ωB97X-D3(BJ) run on gaseous Hf(CH3O)(OH)3 finished: permanent electric dipole moment (μ) = 0.15 D